{"formula": "germanium(IV) sulfide (100)", "sg": "I-43m", "xc": "r2SCAN+rVV10", "surface energy [J/m2]": 0.36}